## gas-phase reaction HfF2 → HfF + F
a collision-limit estimate on CCSD(T)//PBE0-D3(BJ) results
remark: not checked against measurements; spin-orbit coupling is treated only roughly
maximum possible log10 k∞ at 200 °C, k∞ in s⁻¹: -57.4
maximum possible log10 k∞ at 300 °C, k∞ in s⁻¹: -44.6
maximum possible log10 k∞ at 400 °C, k∞ in s⁻¹: -35.5

## Si32C16O48H32 supercell representing OSG (SiCOH) with one CH2 bridge per three oxygen bridges, one Ar atom, energetically preferred site in one glass model, centered 2.8 Å from the nearest atom of the unperturbed network, closest approach Ar–H at 2.83 Å
PBE0-D3(BJ) on r²SCAN+rVV10 geometries results
remark: not checked against measurements; the glass is a bond-switching model
incorporation energy relative to the isolated gas species (negative if bound): -0.24 eV

## perovskite SrTiO3 with 1 Hf for Ti in 4 formula units, (001) film at +2% biaxial strain, space group P1
LDA results
remark: not checked against measurements; for one orientation of the dopants
computed VBM–CBM gap: 2.59 eV

## silicon (Si) (Fd-3m), Si interstitial at the interstitial-type Frank partial dislocation, Burgers vector 1/3⟨111⟩, line along ⟨110⟩, fault plane (111), core structure: 5/7 ring, with every atom fourfold, one defect per 15.4 Å of line
HSE06 on r²SCAN geometries results
remark: the same calculation in r2SCAN missed its lab check
binding energy to the dislocation (positive = attractive) for a mid-gap Fermi level, charge state 0 at the core and +2 in the bulk: 2.82 eV
Eb to the dislocation (q = 0, Eb > 0 attractive): 3.12 eV

## polar orthorhombic zirconia, antimony substituting for zirconium, at the chemical-potential limit giving the lowest formation energy, Δμ(Sb) = -0.57 eV, Δμ(Zr) = -7.27 eV (elemental references)
r²SCAN with HSE06 band edges results
remark: not checked against measurements
E_f(q = +1, EF = E_VBM): -2.14 eV
E_f(q = 0, EF = E_VBM): 1.33 eV
E_f(q = -1, EF = E_VBM): 4.27 eV
defect formation energy with EF halfway between the VBM and CBM: 0.61 eV

## gas-phase ion-pair formation e⁻ + TiCpMe2 → TiMe2⁺ + Cp⁻ + e⁻
ωB97M-V//ωB97X-D3(BJ) results
remark: not checked against measurements; unsure, as CCSD(T) disagrees
thermodynamic threshold energy at 0 K: 8.98 eV

## beta-Si3N4 (P63/m), C on N's site next to a vacancy of N, charge +2, on the N site with 3 Si at 1.73 Å and the N site with 3 Si at 1.73 to 1.74 Å, atom: Si with 1 C at 1.68 Å and 2 N at 1.69 Å, 1.7 Å from the defect
HSE06 ΔSCF on r²SCAN geometries results
remark: such values missed their lab check; the frozen core may make Si's shifts 10 to 20% too large
Si 2p core-electron binding energy shift (ΔCEBE) relative to the pristine lattice: 0.30 eV

## freestanding Hf0.5Zr0.5O2 membrane with (101) faces and 5 cation layers, derived from the monoclinic P21/c polymorph, interleaved Hf and Zr atomic planes, adsorbate-free
r²SCAN+rVV10 results
remark: not checked against measurements
⟨dM–O⟩ for μ_2-O at the higher-E_vac surface: 1.99 angstrom
mean atoms-in-molecules (AIM) charge per O atom bonded to 2 cations at the face whose vacuum level lies higher: -1.26 e
⟨dM–O⟩ for μ_3-O at the higher-E_vac surface: 2.10 angstrom
mean atoms-in-molecules (AIM) charge per O atom bonded to 3 cations at the face whose vacuum level lies higher: -1.30 e
⟨dM–O⟩ for μ_4-O at the higher-E_vac surface: 2.21 angstrom
mean atoms-in-molecules (AIM) charge per O atom bonded to 4 cations at the face whose vacuum level lies higher: -1.38 e

## free-standing (100) slab of tetragonal (P42/nmc) HfO2 with 8 cation layers, 3 adsorbed HCl per face per 37 Å² surface unit cell, indices based on a 3.6 × 3.6 × 5.2 Å unit cell
LDA on r²SCAN+rVV10 geometries results
remark: not checked against measurements; rough, as the bare film leaves this phase
average adsorption energy E_ads per HCl molecule, referenced to the clean slab (negative if favourable): -1.650 eV

## the reaction CH3N(CH2)CH2CHN(CH2)CH3* → CH3NCH2CHN(CH2)CH3* + CH2* on Co/Si-terminated CoSi(100)
harmonic transition-state theory on optB88-vdW//rev-vdW-DF2 results
remark: the same calculation in rev-vdW-DF2 missed its lab check on barriers
log10 k_fwd (s⁻¹) at 200 °C: 3.0
log10 k_fwd (s⁻¹) at 300 °C: 4.8
log10 k_fwd (s⁻¹) at 400 °C: 6.2
log10 of the reverse rate constant in s⁻¹ at 300 °C, per site at unit coverages: 1.5

## low-density non-crystalline InGaZnO4 (mass density 5.24 g/cm³), O atom (bonded to 3 In and 1 Ga; 2.30 Å from the defect) at interstitial H (charge -1; as H on metal; nearest metals Ga at 1.6 Å, In at 2.7 Å, Ga at 2.7 Å, Ga at 2.9 Å and Zn at 2.9 Å)
LAK on r²SCAN geometries results
remark: such values missed their lab check; a learned potential made the glass; usually not the lowest form at this charge
¹⁷O quadrupolar coupling constant C_Q: 4.10 MHz

## wurtzite AlN co-doped with Mg (4.17% of cation sites) and Hf (4.17% of cation sites), zero external stress, single Al44Mg2Hf2N48 SQS cell, concerted ferroelectric switching via layered hexagonal geometry
r²SCAN+rVV10 results
average displacement of the anions with respect to the cations: 1.163 angstrom
mean effective charge of an anion over its switching displacement: -2.98 e

## C15 ZrZn2
optB88-vdW//rev-vdW-DF2 results
remark: not checked against measurements
ΔHf(298 K), harmonic approximation: -0.294 eV atom⁻¹

## HCN(a) → CN(a) + H(a) on the Si-terminated (112) face of the tetragonal polymorph of WSi2
RPBE//rev-vdW-DF2 results
transition-state energy referenced to the vapour-phase reactant: 0.28 eV

## bond-breaking step that turns adsorbed TiH(NH) into adsorbed Ti(NH) plus hydrogen adatom on N/Ti-terminated TiN(100)
rev-vdW-DF2 results
remark: this method missed its lab check
activation barrier relative to the adsorbed reactant: 1.49 eV

## SiH3Cl on (110)-oriented tetragonal MoSi2 with a mixed Mo/Si terminating layer
detailed balance with unit sticking on rev-vdW-DF2 results
remark: this method missed its lab check on binding energies
log10 k_des (s⁻¹) at 200 °C: -0.3
log10 k_des (s⁻¹) at 300 °C: 2.6
log10 k_des (s⁻¹) at 400 °C: 4.6

## CH3O_ad → HCHO_ad + H_ad on TiSi2(021) (C49 phase, Si termination, axes b > c > a)
harmonic transition-state theory on optB88-vdW//rev-vdW-DF2 results
remark: the same calculation in rev-vdW-DF2 missed its lab check on barriers; the surface itself rearranges
log10 of the reverse rate constant in s⁻¹ at 300 °C, per site at unit coverages: 1.7

## low-cristobalite SiO2(101) carrying 4.9 single silanol (≡Si–OH) sites per nm², etch step (*O)3SiH + HCl(g) → (*O)2SiHCl + *OH (HCl breaking the Si-O back bond), lateral cell size: 1.63 nm²
r²SCAN+rVV10 results
remark: charges from the smooth valence density
AIM atomic charge of the reacting Si at the TS geometry: 3.02 e
AIM atomic charge of the reacting O at the TS geometry: -1.52 e
AIM atomic charge of the reacting Cl at the TS geometry: -0.75 e
AIM atomic charge of the reacting H at the TS geometry: 0.68 e

## gas-phase reaction Sn(NMe2)2(OiPr)2 → Sn(NMe2)2(OiPr) + OiPr
PBE0-D3(BJ) results
remark: not checked against measurements
bond dissociation enthalpy, ΔH_298: 291.8 kJ/mol
entropy of reaction, ΔS_rxn (T = 298 K, P = 1 bar): 200 J/(mol K)

## bare Mo(110), ordered monolayer of the phosphonic acid C12H27O3P (R-PO(OH)2 → RPO3H* + ½ H2, R = dodecyl), 3.58 molecules per nm², 1 per cell
optB88-vdW on rev-vdW-DF2 geometries results
remark: not checked against measurements
grafting energy per molecule from the vapour onto the ungrafted surface (favourable when negative): -4.11 eV

## layered hexagonal GaN (layers constrained to be planar) doped with 12.5% Be on the cation sublattice and charge-compensated by 4.17% vacancies on the N sublattice, stress-free, Ga42Be6N46 SQS supercell, one configuration
HSE06 on r²SCAN+rVV10 geometries results
remark: not checked against measurements
ΔEv relative to wurtzite (anion alignment): 0.44 eV
lowest unoccupied level relative to that of the wurtzite phase, aligned at the anions: 0.03 eV

## N-vacancy defect near the interface of an amorphous Al2O3 film on amorphous Si3N4, 0.2 Å deep in the a-Si3N4 layer measured from interface 2, bonded to 2 Al and 2 Si
HSE06 results
remark: one site in one model; the defect moves or rebonds away from this site; includes a wider rearrangement of the stack; not converged with the cell's size; this method missed its lab check; includes rebonding
mass-weighted atomic displacement on charge capture or emission, ΔQ (+3/0): 22.0 amu^½ Å

## 4H-silicon carbide, chlorine substituting for carbon, 4H polytype, charge 0, spin 1/2, on the hexagonal site of C, about Cs symmetry, nucleus: Si with 4 C at 1.89 to 1.90 Å and 1 Si at 2.64 Å, 2.64 Å from the atom with the most spin
HSE06 results
remark: the isotropic part lacks core polarization
isotropic hyperfine interaction with the ²⁹Si nucleus: -25.1 MHz
silicon-29 dipolar hyperfine coupling constant (A∥ − A_iso)/2: -1.10 MHz

## Si42C10O64 model of amorphous silicon oxycarbide containing 9 at.% carbon and no hydrogen, one Cl2 molecule
transition-state theory on r²SCAN on r²SCAN+rVV10 geometries results
remark: not checked against measurements; the glass is a bond-switching model; for the intact gas, which may also react with the glass; may be too low, as a cell with no path isn't counted; uncertain by an order of magnitude or more; a real film may be far more permeable; in some cells the top is approximate, as no saddle converged
dilute-gas permeability at 200 °C (log10 of the value in mol/(m s Pa), median of 4 cells): -29.9
dilute-gas permeability at 400 °C (log10 of the value in mol/(m s Pa), median of 4 cells): -25.7
dilute-gas permeability at 900 °C (log10 of the value in mol/(m s Pa), median of 4 cells): -21.3

## electron-attachment-induced O2CH loss from gas-phase BCl2(O2CH) giving BCl2⁻
PBE0-D3(BJ)//ωB97X-D3(BJ) results
remark: not checked against measurements
thermodynamic threshold energy at 0 K: 4.19 eV

## Ca-doped wurtzite GaN with 12.5% cation substitution and compensating N vacancies on 4.17% of N sites, stress-free, Ga42Ca6N46 SQS supercell, one configuration
r2SCAN results
remark: the same calculation in HSE06 missed its lab check
computed VBM–CBM gap (counting any defect levels): 0.44 eV

## Pca2_1 HfO2:Ce (6.25% of cation sites) with the dopants placed in successive adjacent cation planes perpendicular to the polar phase's c axis, no applied stress or strain, modeled with a Hf30Ce2O64 cell
r2SCAN results
a: 5.269 angstrom
unit-cell dimension along the b axis: 5.060 angstrom
lattice parameter c: 5.087 angstrom

## gaseous Co(allyl)(CO), name: (allyl)(carbonyl)cobalt
ωB97X-D3(BJ) results
zero-point vibrational energy (ZPVE): 2.115 eV

## amorphous In-Ga-Zn-O (In:Ga:Zn = 2:1:1), Ga atom (bonded to 4 O; 3.26 Å from the defect) at an O vacancy holding two H (charge +2; as one H on metal and a hydroxyl; the missing O was bonded to 1 In, 1 Ga and 2 Zn; nearest metals In at 1.8 Å, Zn at 2.0 Å, Zn at 2.2 Å, Ga at 2.4 Å and Zn at 3.6 Å)
LAK on r²SCAN geometries results
remark: such values missed their lab check; a learned potential made the glass; the sign means little, as η is near 1
⁷¹Ga quadrupole coupling constant (C_Q): -17.0 MHz

## CN_Se defect in free-standing single-layer 2H-MoSe2
rev-vdW-DF2 results
remark: a lower bound, as the guest's own compounds aren't counted; not checked against measurements
charge-neutral formation energy, Mo-rich limit, C from graphite, N from the N2 molecule: 2.16 eV
charge-neutral formation energy, Se-rich limit, C from graphite, N from the N2 molecule: 3.08 eV

## iPrOH adsorbed on bare Cu(111), molecular adsorption, coverage 1.14 nm⁻²
r²SCAN+rVV10 results
E_def(surface): 0.04 eV
E(adsorbate in adsorbed geometry) − E(relaxed free adsorbate): 0.03 eV
adsorbate-surface interaction energy relative to the deformed fragments: -0.78 eV
non-local dispersion part of the adsorption energy: -0.32 eV

## gaseous GeCl3Br⁻, doublet, anion of: bromotrichlorogermane
ωB97X-D3(BJ) results
shortest Ge–Cl bond length (central atom to ligand): 2.213 angstrom
longest Ge–Cl distance from the central atom to a ligand: 2.319 angstrom
germanium–bromine distance: 2.551 angstrom
minimum Br-Ge-Cl angle: 101 °
∠(Br–Ge–Cl)_max: 146 °
Cl-Ge-Cl bond angle (min.): 100 °